(101)-oriented alpha-cristobalite SiO2 with a silanol number of 4.9 OH/nm2 (all single silanols), reaction O-SiHCl2* + N2O → O-SiCl2(OH)* + N2 (oxidant's insertion; following O-H* + SiHCl3 → O-SiHCl2* + HCl; the grafted Si is bonded to one O of the surface), 1.63 nm² supercell by transition-state theory on r2SCAN+rVV10 (remark: not checked against measurements) => decadic logarithm of the rate of passage over the barrier (s⁻¹ per empty site) starting from gas at 1 Torr and 100 °C -20.4, decadic logarithm of the rate of passage over the barrier (s⁻¹ per empty site) starting from gas at 1 Torr and 200 °C -15.4, decadic logarithm of the rate of passage over the barrier (s⁻¹ per empty site) starting from gas at 1 Torr and 300 °C -12.1, decadic logarithm of the rate of passage over the barrier (s⁻¹ per empty site) starting from gas at 1 Torr and 400 °C -9.8, log10 of the rate constant (s⁻¹) for reaction from the adsorbed state at 100 °C -14.3, log10 of the rate constant (s⁻¹) for reaction from the adsorbed state at 200 °C -8.6
monoclinic HfO2 [P21/c], Lu on Hf's site next to interstitial Cu, charge 0 by DFT (r2SCAN) => ⟨q_Bader⟩ over 2 O atoms at 1.6 Å from the defect centre -1.29 e, Q_O (Bader, single atom at r = 2.5 Å from the defect centre) -1.31 e, Q_O (Bader, single atom at r = 2.6 Å from the defect centre) -1.36 e, Q_O (Bader, single atom at r = 2.8 Å from the defect centre) -1.37 e, net Bader charge of one oxygen atom located 3.0 Å from the center of the defect, for the lower-valued of 2 kinds of site there -1.37 e, O Bader charge averaged over 2 atoms of the type with the higher signed value among 2 types 3.0 Å from the defect center -1.31 e